{"compound": "CuSc", "space_group": "No. 62", "method": "r²SCAN", "total magnetic moment per atom [μ_B/atom]": 0.0}
{"compound": "IrNaSi", "space_group": "No. 129", "method": "r²SCAN", "area-weighted mean surface energy from the Wulff construction [J m⁻²]": 0.62, "area fraction of the dominant facet family in the Wulff shape [%]": 69, "ECS flatness": 4.46, "elongation ratio of the Wulff shape": 1, "equilibrium crystal shape (ECS) sphericity Ψ": 0.65, "formation energy ΔE_f for a 5 nm crystallite [eV per atom]": -0.425}
{"compound": "Co8Mn(211) slab", "space_group": "No. 139", "method": "r²SCAN", "surface energy σ [J m⁻²]": 2.6}
{"compound": "GaAuO2", "space_group": "No. 166", "method": "HSE06", "calculated E_g [eV]": 1.0}
{"compound": "Fe2AsP3", "space_group": "Pm", "system": "(001) surface, no spin", "method": "r²SCAN+rVV10", "surface energy σ [J m⁻²]": 1.9}
{"compound": "AgIn5Hf2B8O24(0001) slab", "space_group": "No. 176", "method": "r²SCAN", "remark": "may be polar", "surface energy σ [J m⁻²]": 1.1}
{"compound": "Zr2CO", "space_group": "No. 194", "method": "r²SCAN", "formation energy from the elements [eV per atom]": -1.9}
{"compound": "Ni3MgAg4O8", "space_group": "No. 166", "method": "r²SCAN", "remark": "the magnetic order is undecided", "maximum on-site magnetic moment [μB]": 0.87, "magnetization [T]": 0.00, "Fermi-level spin polarization magnitude [%]": 81, "E(lowest non-FM order) − E(FM) [meV per magnetic atom]": -5}
{"compound": "In2SrSiSeS5", "space_group": "No. 144", "method": "HSE06+D3", "total magnetic moment per atom [μ_B/atom]": 0.0}
{"compound": "BaCu2Te2", "space_group": "Pnma", "method": "r²SCAN", "volume [A^3/atom]": 26}
{"compound": "Nb2Ba4O9", "space_group": "No. 13", "method": "MS2", "formation energy from the elements [eV per atom]": -3.0}
{"compound": "V2SiO4", "space_group": "No. 74", "system": "neutral missing Si atom (Va_Si), Si-rich", "method": "r²SCAN", "ΔE_f [eV]": 2.4}